Computed values

Calculations on InSb2Ga3N6 (space group P31m) with PET-OMat-S (machine-learned potential) yield an energy of formation of 0.11 eV/atom.